Calculated properties

Ag2SnTeSe2 (Cmc21), holes by r2SCAN with spin–orbit coupling (remark: The undoped crystal's own electrons and holes change the coefficient by 10 μV/K or more up to 10¹⁸ per cm³ at 300 K, up to 10¹⁹ at 600 K and up to 10²⁰ at 900 K, and the second set's often at heavier doping and lower temperature too. Those values, of which some even have their sign reversed, hang on the gap, and on giving electrons and holes the same relaxation time. r2SCAN usually makes a gap too narrow. HSE06 gives these bands a gap of 0.63 eV) → peak thermoelectric power factor per relaxation time at room temperature for a thermopower magnitude of 100 μV/K or more 5.4 ×10¹⁰ W/(m K² s)
Ag2ZnSnTe3S (Cm, #8), conduction electrons by HSE06 with spin–orbit coupling → Seebeck coefficient at 600 K and a carrier concentration of 1e+18 cm⁻³ -329 μV/K, Seebeck coefficient at 600 K and a carrier concentration of 1e+19 cm⁻³ -198 μV/K, Seebeck coefficient at 600 K and a carrier concentration of 1e+20 cm⁻³ -108 μV/K
Cu4Mo5O17 (P-1, #2) by HSE06 hybrid DFT → high-frequency dielectric constant 6.63, RI 2.57, birefringence 0.252, optical reflectivity at photon energies below Eg 0.194, electronic polarizability 48.6 Å³ per formula unit
Zn4SeS3 (P-43m, #215) by r2SCAN meta-GGA → temperature coefficient of the valence band edge at room temperature (fixed lattice) 0.15 meV/K, shift of the valence band top due to zero-point vibrations in a fixed cell 48 meV, valence band edge shift at room temperature (fixed lattice) 76 meV